Calculated properties

Task: estimate the r2SCAN result for Pt2TiSi (space group Pnma).
Answer: bulk modulus K 210 GPa